Simulation summary

We ran BLYP on rhombohedral YAlO3 (space group R-3c, No. 167) and found that its calculated band gap is 5.15 eV.

We ran PBEsol+D3(BJ) on monoclinic InGaAl2O6 (space group Cm, No. 8) and found that its calculated band gap is 2.10 eV.